{"compound": "In-Zn-O in the amorphous phase (In:Zn at. ratio 1:3)", "system": "O atom (bonded to 2 In and 1 Zn; to 2 In and 2 Zn without the defect; 1.64 Å from the defect) at interstitial H (charge +1; as a hydroxyl; nearest metals Zn at 2.2 Å, Zn at 2.5 Å, In at 2.7 Å, In at 2.8 Å and Zn at 2.8 Å)", "method": "r2SCAN meta-GGA", "remark": "not checked against measurements; a learned potential made the glass; without the cell's charged background, about 0.2 eV higher per unit of positive charge; with the core hole its sign may differ", "O 1s XPS binding energy shift (initial-state approximation) referenced to the mean of all O sites in the defect-free film [eV]": -0.15, "initial-state oxygen 1s core-electron binding energy minus that of the same atom without the defect [eV]": 0.08}
{"compound": "amorphous multicomponent oxide with In, Ga and Zn cations in a mole ratio of 1:3:6", "system": "O atom (bonded to 1 In, 1 Ga and 2 Zn; 3.78 Å from the defect) at an O vacancy (charge +2; the missing O was bonded to 4 Zn; nearest metals Zn at 2.1 Å, Zn at 2.6 Å, Zn at 2.8 Å, Zn at 2.9 Å and Ga at 3.5 Å)", "method": "r2SCAN meta-GGA", "remark": "not checked against measurements; a learned potential made the glass; without the cell's charged background, about 0.2 eV higher per unit of positive charge; with the core hole its sign may differ", "O 1s XPS binding energy shift (initial-state approximation) referenced to the mean of all O sites in the defect-free film [eV]": 0.44, "initial-state oxygen 1s core-electron binding energy minus that of the same atom without the defect [eV]": 0.14}
{"compound": "amorphous multicomponent oxide with In, Ga and Zn cations in a mole ratio of 2:3:1", "system": "O atom (bonded to 2 Ga and 1 Zn; 2.71 Å from the defect) at an O vacancy (charge +2; the missing O was bonded to 2 Ga and 1 Zn; nearest metals Ga at 2.0 Å, Zn at 2.1 Å, Zn at 2.7 Å, Ga at 3.2 Å and Ga at 3.2 Å)", "method": "r2SCAN meta-GGA", "remark": "not checked against measurements; a learned potential made the glass; includes a lasting rearrangement of the glass; without the cell's charged background, about 0.2 eV higher per unit of positive charge; with the core hole its sign may differ", "O 1s XPS binding energy shift (initial-state approximation) referenced to the mean of all O sites in the defect-free film [eV]": 0.21, "initial-state oxygen 1s core-electron binding energy minus that of the same atom without the defect [eV]": 0.35}
{"compound": "In-Zn-O in the amorphous phase (In:Zn at. ratio 1:1)", "system": "O atom (bonded to 1 In and 3 Zn; 2.81 Å from the defect) at an O vacancy with one H 4.1 Å away (charge -1; as H on metal; the missing O was bonded to 2 In and 2 Zn; the metals nearest to the vacant site are Zn at 1.6 Å, In at 1.8 Å, In at 2.5 Å, In at 3.1 Å and Zn at 3.3 Å)", "method": "r2SCAN meta-GGA", "remark": "not checked against measurements; a learned potential made the glass; metals trap two of the electrons, and in HSE06 such forms are almost never as stable as charge +1; without the cell's charged background, about 0.2 eV higher per unit of positive charge; with the core hole its sign may differ", "O 1s XPS binding energy shift (initial-state approximation) referenced to the mean of all O sites in the defect-free film [eV]": -0.22, "initial-state oxygen 1s core-electron binding energy minus that of the same atom without the defect [eV]": -0.02}
{"compound": "amorphous In-Ga oxide (In:Ga = 3:1)", "system": "O atom (bonded to 4 In; 3.75 Å from the defect) at an O vacancy (charge +2; the missing O was bonded to 4 In; nearest metals In at 2.2 Å, In at 2.4 Å, In at 2.7 Å, In at 2.7 Å and In at 3.3 Å)", "method": "r2SCAN meta-GGA", "remark": "not checked against measurements; a learned potential made the glass; includes a lasting rearrangement of the glass; without the cell's charged background, about 0.2 eV higher per unit of positive charge; with the core hole its sign may differ", "O 1s XPS binding energy shift (initial-state approximation) referenced to the mean of all O sites in the defect-free film [eV]": 0.23, "initial-state oxygen 1s core-electron binding energy minus that of the same atom without the defect [eV]": 0.19}
{"compound": "In-Ga-O in the amorphous phase (In:Ga at. ratio 1:2)", "system": "O atom (bonded to 2 In and 1 Ga; 3.08 Å from the defect) at an O vacancy with one H 3.6 Å away (charge -1; as H on metal; the missing O was bonded to 1 In and 2 Ga; the metals nearest to the vacant site are In at 1.5 Å, Ga at 1.7 Å, In at 2.5 Å, Ga at 3.0 Å and Ga at 3.3 Å)", "method": "r2SCAN meta-GGA", "remark": "not checked against measurements; a learned potential made the glass; metals trap two of the electrons, and in HSE06 such forms are almost never as stable as charge +1; without the cell's charged background, about 0.2 eV higher per unit of positive charge; with the core hole its sign may differ", "O 1s XPS binding energy shift (initial-state approximation) referenced to the mean of all O sites in the defect-free film [eV]": -0.56, "initial-state oxygen 1s core-electron binding energy minus that of the same atom without the defect [eV]": -0.39}
{"compound": "amorphous multicomponent oxide with In, Ga and Zn cations in a mole ratio of 10:1:1", "system": "O atom (bonded to 3 In and 1 Zn; to 4 In without the defect; 3.85 Å from the defect) at interstitial H (charge +1; as a hydroxyl; nearest metals Zn at 2.5 Å, In at 2.8 Å, In at 2.9 Å, In at 3.0 Å and In at 3.0 Å)", "method": "r2SCAN meta-GGA", "remark": "not checked against measurements; a learned potential made the glass; the structure isn't a minimum in HSE06; includes a lasting rearrangement of the glass; without the cell's charged background, about 0.2 eV higher per unit of positive charge; with the core hole its sign may differ", "O 1s XPS binding energy shift (initial-state approximation) referenced to the mean of all O sites in the defect-free film [eV]": 0.07, "initial-state oxygen 1s core-electron binding energy minus that of the same atom without the defect [eV]": 0.09}
{"compound": "amorphous multicomponent oxide with In, Ga and Zn cations in a mole ratio of 3:2:1", "system": "O atom (bonded to 2 In and 2 Ga; 3.99 Å from the defect) at an O vacancy (charge 0; the missing O was bonded to 2 In and 2 Ga; nearest metals Ga at 1.7 Å, Ga at 1.8 Å, In at 2.0 Å, In at 2.4 Å and In at 3.5 Å)", "method": "r2SCAN meta-GGA", "remark": "not checked against measurements; a learned potential made the glass; includes a lasting rearrangement of the glass; with the core hole its sign may differ", "O 1s XPS binding energy shift (initial-state approximation) referenced to the mean of all O sites in the defect-free film [eV]": 0.72, "initial-state oxygen 1s core-electron binding energy minus that of the same atom without the defect [eV]": 0.37}
{"compound": "amorphous multicomponent oxide with In, Ga and Zn cations in a mole ratio of 5:1:3", "system": "O atom (bonded to 1 In and 2 Ga; 2.80 Å from the defect) at interstitial H (charge +1; as a hydroxyl; nearest metals Ga at 2.3 Å, In at 2.5 Å, Ga at 2.8 Å, In at 2.9 Å and Zn at 3.0 Å)", "method": "r2SCAN meta-GGA", "remark": "not checked against measurements; a learned potential made the glass; includes a lasting rearrangement of the glass; without the cell's charged background, about 0.2 eV higher per unit of positive charge; with the core hole its sign may differ", "O 1s XPS binding energy shift (initial-state approximation) referenced to the mean of all O sites in the defect-free film [eV]": 0.14, "initial-state oxygen 1s core-electron binding energy minus that of the same atom without the defect [eV]": 0.10}
{"compound": "amorphous In-Ga oxide (In:Ga = 1:1)", "system": "O atom (neighbours Ga at 1.88 Å (which has 4 O), Ga at 1.91 Å (4 O), In at 2.18 Å (5 O), In at 2.26 Å (5 O)), defect-free, quenched sample 8", "method": "r2SCAN meta-GGA", "remark": "not checked against measurements; a learned potential made the glass", "O 1s XPS binding energy shift (initial-state approximation) referenced to the mean of all O sites in the defect-free film [eV]": 0.84}
{"compound": "amorphous In-Zn oxide (In:Zn = 2:1)", "system": "O atom (bonded to 3 In and 1 Zn; 2.82 Å from the defect) at an O vacancy holding two H (charge 0; as two H on metals; the missing O was bonded to 4 In; nearest metals In at 1.7 Å, In at 2.4 Å, In at 2.4 Å, In at 2.8 Å and Zn at 3.7 Å)", "method": "r2SCAN meta-GGA", "remark": "not checked against measurements; a learned potential made the glass; includes a lasting rearrangement of the glass; with the core hole its sign may differ", "O 1s XPS binding energy shift (initial-state approximation) referenced to the mean of all O sites in the defect-free film [eV]": 0.69, "initial-state oxygen 1s core-electron binding energy minus that of the same atom without the defect [eV]": 0.20}
{"compound": "amorphous Ga-Zn oxide (Ga:Zn = 1:2)", "system": "O atom (bonded to 4 Zn; 2.96 Å from the defect) at interstitial H (charge -1; as H on metal; nearest metals Zn at 1.6 Å, Zn at 1.8 Å, Ga at 3.2 Å, Ga at 3.4 Å and Zn at 3.5 Å)", "method": "r2SCAN meta-GGA", "remark": "not checked against measurements; a learned potential made the glass; usually not the lowest form at this charge; includes a lasting rearrangement of the glass; without the cell's charged background, about 0.2 eV higher per unit of positive charge; with the core hole its sign may differ", "O 1s XPS binding energy shift (initial-state approximation) referenced to the mean of all O sites in the defect-free film [eV]": -0.22, "initial-state oxygen 1s core-electron binding energy minus that of the same atom without the defect [eV]": -0.47}
{"compound": "amorphous InGaZnO4", "system": "O atom (bonded to 4 In; 2.67 Å from the defect) at an O vacancy with one H 2.7 Å away (charge -1; as H on metal; the missing O was bonded to 1 In and 2 Zn; the metals nearest to the vacant site are Zn at 1.2 Å, Zn at 1.8 Å, In at 2.3 Å, Ga at 2.9 Å and Ga at 2.9 Å)", "method": "r2SCAN meta-GGA", "remark": "not checked against measurements; a learned potential made the glass; metals trap two of the electrons, and in HSE06 such forms are almost never as stable as charge +1; without the cell's charged background, about 0.2 eV higher per unit of positive charge; with the core hole its sign may differ", "O 1s XPS binding energy shift (initial-state approximation) referenced to the mean of all O sites in the defect-free film [eV]": -0.28, "initial-state oxygen 1s core-electron binding energy minus that of the same atom without the defect [eV]": -0.28}
{"compound": "amorphous In-Zn oxide (In:Zn = 5:1)", "system": "O atom (bonded to 4 In; 2.55 Å from the defect) at an O vacancy holding two H (charge 0; as two H on metals; the missing O was bonded to 2 In and 1 Zn; nearest metals Zn at 1.9 Å, In at 2.2 Å, In at 2.4 Å, Zn at 3.2 Å and In at 3.4 Å)", "method": "r2SCAN meta-GGA", "remark": "not checked against measurements; a learned potential made the glass; the structure isn't a minimum in HSE06; with the core hole its sign may differ", "O 1s XPS binding energy shift (initial-state approximation) referenced to the mean of all O sites in the defect-free film [eV]": -0.12, "initial-state oxygen 1s core-electron binding energy minus that of the same atom without the defect [eV]": -0.42}
{"compound": "Ga-Zn-O in the amorphous phase (Ga:Zn at. ratio 1:1)", "system": "O atom (bonded to 2 Ga and 1 Zn; 3.78 Å from the defect) at interstitial H (charge +1; as a hydroxyl; nearest metals Zn at 2.3 Å, Zn at 2.4 Å, Zn at 2.4 Å, Zn at 2.6 Å and Ga at 3.6 Å)", "method": "r2SCAN meta-GGA", "remark": "not checked against measurements; a learned potential made the glass; without the cell's charged background, about 0.2 eV higher per unit of positive charge; with the core hole its sign may differ", "O 1s XPS binding energy shift (initial-state approximation) referenced to the mean of all O sites in the defect-free film [eV]": -0.50, "initial-state oxygen 1s core-electron binding energy minus that of the same atom without the defect [eV]": -0.03}
{"compound": "In-Zn-O in the amorphous phase (In:Zn at. ratio 1:2)", "system": "O atom (bonded to 3 In and 1 Zn; 2.17 Å from the defect) at interstitial H (charge +1; as a hydroxyl; nearest metals Zn at 2.4 Å, Zn at 2.5 Å, In at 2.7 Å, In at 2.7 Å and Zn at 3.0 Å)", "method": "r2SCAN meta-GGA", "remark": "not checked against measurements; a learned potential made the glass; without the cell's charged background, about 0.2 eV higher per unit of positive charge; with the core hole its sign may differ", "O 1s XPS binding energy shift (initial-state approximation) referenced to the mean of all O sites in the defect-free film [eV]": 0.27, "initial-state oxygen 1s core-electron binding energy minus that of the same atom without the defect [eV]": 0.03}
{"compound": "amorphous multicomponent oxide with In, Ga and Zn cations in a mole ratio of 3:1:2", "system": "O atom (of a hydroxyl; neighbours Zn at 1.92 Å (which has 4 O), In at 2.18 Å (7 O), In at 2.57 Å (6 O); H at 0.993 Å; 0.99 Å from the defect) at an O vacancy holding two H (charge +2; as one H on metal and a hydroxyl; the missing O was bonded to 1 In and 2 Zn; nearest metals Zn at 1.9 Å, Zn at 2.0 Å, In at 2.1 Å, In at 3.3 Å and Ga at 3.4 Å)", "method": "r2SCAN meta-GGA", "remark": "not checked against measurements; a learned potential made the glass; without the cell's charged background, about 0.2 eV higher per unit of positive charge; with the core hole its sign may differ", "O 1s XPS binding energy shift (initial-state approximation) referenced to the mean of all O sites in the defect-free film [eV]": 0.63, "initial-state oxygen 1s core-electron binding energy minus that of the same atom without the defect [eV]": 1.02}
{"compound": "amorphous multicomponent oxide with In, Ga and Zn cations in a mole ratio of 4:1:1", "system": "O atom (bonded to 2 In and 1 Ga; 3.36 Å from the defect) at interstitial H (charge +1; as a hydroxyl; nearest metals Zn at 2.4 Å, Ga at 2.5 Å, In at 2.6 Å, In at 2.8 Å and In at 2.9 Å)", "method": "r2SCAN meta-GGA", "remark": "not checked against measurements; a learned potential made the glass; without the cell's charged background, about 0.2 eV higher per unit of positive charge; with the core hole its sign may differ", "O 1s XPS binding energy shift (initial-state approximation) referenced to the mean of all O sites in the defect-free film [eV]": 0.19, "initial-state oxygen 1s core-electron binding energy minus that of the same atom without the defect [eV]": -0.04}
{"compound": "In-Ga-O in the amorphous phase (In:Ga at. ratio 1:5)", "system": "O atom (neighbours Ga at 1.83 Å (which has 5 O), Ga at 2.00 Å (5 O), In at 2.08 Å (6 O); 2.41 Å from the defect) at interstitial H (charge -1; as H on metal; nearest metals Ga at 1.5 Å, Ga at 2.7 Å, Ga at 2.8 Å, Ga at 2.9 Å and Ga at 3.1 Å)", "method": "r2SCAN meta-GGA", "remark": "not checked against measurements; a learned potential made the glass; usually not the lowest form at this charge; without the cell's charged background, about 0.2 eV higher per unit of positive charge; with the core hole its sign may differ", "O 1s XPS binding energy shift (initial-state approximation) referenced to the mean of all O sites in the defect-free film [eV]": -0.08, "initial-state oxygen 1s core-electron binding energy minus that of the same atom without the defect [eV]": -0.46}
{"compound": "amorphous In-Ga-Zn oxide (In:Ga:Zn = 2:1:1)", "system": "O atom (bonded to 1 In, 1 Ga and 1 Zn; 3.01 Å from the defect) at an O vacancy with one H 3.1 Å away (charge -1; as H on metal; the missing O was bonded to 1 Ga and 2 Zn; the metals nearest to the vacant site are Zn at 1.6 Å, Ga at 1.6 Å, Zn at 2.2 Å, Zn at 2.6 Å and In at 3.3 Å)", "method": "r2SCAN meta-GGA", "remark": "not checked against measurements; a learned potential made the glass; the structure isn't a minimum in HSE06; it may ionize in a larger cell; metals trap two of the electrons, and in HSE06 such forms are almost never as stable as charge +1; without the cell's charged background, about 0.2 eV higher per unit of positive charge; with the core hole its sign may differ", "O 1s XPS binding energy shift (initial-state approximation) referenced to the mean of all O sites in the defect-free film [eV]": -0.32, "initial-state oxygen 1s core-electron binding energy minus that of the same atom without the defect [eV]": -0.05}
{"compound": "Ga-Zn-O in the amorphous phase (Ga:Zn at. ratio 2:1)", "system": "O atom (bonded to 3 Ga; 2.73 Å from the defect) at an O vacancy holding one H (charge +1; as H on metal; the missing O was bonded to 3 Ga; nearest metals Ga at 1.7 Å, Ga at 2.1 Å, Ga at 3.0 Å, Ga at 3.0 Å and Zn at 3.1 Å)", "method": "r2SCAN meta-GGA", "remark": "not checked against measurements; a learned potential made the glass; without the cell's charged background, about 0.2 eV higher per unit of positive charge; with the core hole its sign may differ", "O 1s XPS binding energy shift (initial-state approximation) referenced to the mean of all O sites in the defect-free film [eV]": 0.58, "initial-state oxygen 1s core-electron binding energy minus that of the same atom without the defect [eV]": -0.10}
{"compound": "Ga-Zn-O in the amorphous phase (Ga:Zn at. ratio 5:1)", "system": "O atom (bonded to 3 Ga; 3.77 Å from the defect) at an O vacancy holding one H (charge +1; as H on metal; the missing O was bonded to 3 Ga; nearest metals Ga at 1.9 Å, Ga at 2.0 Å, Ga at 2.3 Å, Ga at 3.4 Å and Ga at 3.4 Å)", "method": "r2SCAN meta-GGA", "remark": "not checked against measurements; a learned potential made the glass; without the cell's charged background, about 0.2 eV higher per unit of positive charge; with the core hole its sign may differ", "O 1s XPS binding energy shift (initial-state approximation) referenced to the mean of all O sites in the defect-free film [eV]": -0.27, "initial-state oxygen 1s core-electron binding energy minus that of the same atom without the defect [eV]": -0.05}
{"compound": "amorphous multicomponent oxide with In, Ga and Zn cations in a mole ratio of 4:2:3", "system": "O atom (bonded to 3 In; 2.43 Å from the defect) at an O vacancy with one H 2.8 Å away (charge -1; as H on metal; the missing O was bonded to 3 In; the metals nearest to the vacant site are In at 1.9 Å, In at 2.0 Å, In at 2.5 Å, In at 3.1 Å and In at 3.2 Å)", "method": "r2SCAN meta-GGA", "remark": "not checked against measurements; a learned potential made the glass; metals trap two of the electrons, and in HSE06 such forms are almost never as stable as charge +1; without the cell's charged background, about 0.2 eV higher per unit of positive charge; with the core hole its sign may differ", "O 1s XPS binding energy shift (initial-state approximation) referenced to the mean of all O sites in the defect-free film [eV]": 0.19, "initial-state oxygen 1s core-electron binding energy minus that of the same atom without the defect [eV]": 0.38}
{"compound": "Ga-Zn-O in the amorphous phase (Ga:Zn at. ratio 1:5)", "system": "O atom (bonded to 1 Ga and 3 Zn; 3.38 Å from the defect) at an O vacancy (charge 0; the missing O was bonded to 1 Ga and 3 Zn; nearest metals Ga at 1.5 Å, Zn at 1.6 Å, Zn at 2.7 Å, Zn at 2.8 Å and Zn at 3.1 Å)", "method": "r2SCAN meta-GGA", "remark": "not checked against measurements; a learned potential made the glass; with the core hole its sign may differ", "O 1s XPS binding energy shift (initial-state approximation) referenced to the mean of all O sites in the defect-free film [eV]": 0.37, "initial-state oxygen 1s core-electron binding energy minus that of the same atom without the defect [eV]": -0.15}